amorphous mixed oxide of indium, gallium and zinc in the atomic proportions 5:1:6, In atom (bonded to 5 O at 2.08 to 2.26 Å), defect-free, quenched sample 4 by r2SCAN (remark: such values missed their lab check, which had only other elements; a learned potential made the glass; the sign means little, as η is near 1) -> quadrupole coupling C_Q of ¹¹⁵In 136 MHz, field-gradient asymmetry η 0.94